Simulation summary

Sb_Se (site 2 of 4) in 4Hc-TaSe2 (1-in-24 replacement) was studied in rev-vdW-DF2, where its electronic density of states near the Fermi level (within about 0.4 eV) equals 0.665 states/eV per atom.
Within revTPSS, the tungsten germanide WGe2 in I4/mmm is found to have an electronic density of states near the Fermi level (within about 0.4 eV) of 0.256 states/eV per atom.
the hafnium vanadium nitride Hf2VN3 in P-3m1 was studied in DFT (LDA), where its electronic density of states near the Fermi level (within about 0.4 eV) equals 0.492 states/eV per atom.
V_Cd^× in CdSnPAs in R3m (28-atom supercell) was studied in DFT (PBEsol), where its electronic density of states near the Fermi level (within about 0.4 eV) equals 0.288 states/eV per atom.
Within DFT (PBEsol), Si3C in P3m1 is found to have an electronic density of states near the Fermi level (within about 0.4 eV) of 0.239 states/eV per atom.
V_Ti^× (next to 3 C and 3 N) in Ti4C3N in R-3m (32-atom supercell) was studied in DFT (PBE), where its electronic density of states near the Fermi level (within about 0.4 eV) equals 0.219 states/eV per atom.
Na_As^× in sodium iron arsenide NaFeAs in P4/nmm (24-atom supercell) was studied in r²SCAN+rVV10, where its electronic density of states near the Fermi level (within about 0.4 eV) equals 0.571 states/eV per atom, its spin polarisation near the Fermi level equals -31.24 %, its total spin moment per cell equals 22.38 μ_B and its largest atomic spin magnetic moment equals 2.855 μ_B.
Within DFT (r2SCAN), SrCa in Pmma is found to have an electronic density of states near the Fermi level (within about 0.4 eV) of 1.262 states/eV per atom and a mixing enthalpy (reference states: Sr and Ca, both in space group P63/mmc) of 13.49 meV atom⁻¹.